Simulation summary

Li13Sn5 [P-3m1] by r2SCAN meta-GGA → unscreened free-electron (Drude) plasma energy 3.95 eV, lowest principal unscreened plasma frequency 2.86 eV, ħω of the lowest plasmon 12.30 eV, opaque-surface solar absorptance α_sol 52 %, T_vis of a 10 nm film 44 %, width of the photon-energy range with hyperbolic dispersion 0.00 eV